When NH2 adsorbed on the clean NiO(100) surface (coverage 0.73 per nm², intact) is calculated with r²SCAN+rVV10 (remark: no Hubbard U), the E_def,surf is 0.23 eV, the adsorbate contribution to the deformation energy is 0.04 eV, the interaction energy of adsorbate and substrate frozen in their adsorbed geometries is -1.69 eV, the E_ads,nl (nonlocal dispersion part of the adsorption energy) is -0.13 eV, the change in vibrational zero-point energy (ZPE) due to adsorption is 0.14 eV and the maximum harmonic frequency of the adsorbate is 3570 cm⁻¹.
When an O atom (bonded to 1 In and 3 Zn; 3.95 Å from the defect) at interstitial H (charge +1; as a hydroxyl; nearest metals Zn at 2.4 Å, In at 2.8 Å, In at 2.8 Å, In at 2.9 Å and In at 3.2 Å) in indium zinc oxide (amorphous, 2 In per 1 Zn) is calculated with HSE06 on r²SCAN geometries (remark: such values missed their lab check; a learned potential made the glass), the ¹⁷O quadrupolar coupling constant C_Q is -1.61 MHz.